First-principles data

Formula, Space group, Functional, Result
MgCd2ZnO4, Pmm2, rev-vdW-DF2, density 6.067 g/cm³; mean nearest-neighbor separation 2.083 Å; unit-cell parameter a 5.675 Å; unit-cell edge length b 5.700 Å; c-axis lattice parameter 3.202 Å; mean distance d_avg of the 4 nearest atoms from the Cd site 2.316 Å
LaVO3, Imma, r²SCAN, density 6.544 g/cm³; mean nearest-neighbor separation 2.066 Å; unit-cell parameter a 5.443 Å; unit-cell edge length b 7.962 Å; c-axis lattice parameter 5.571 Å; mean distance d_avg of the 6 nearest atoms from the V site 2.001 Å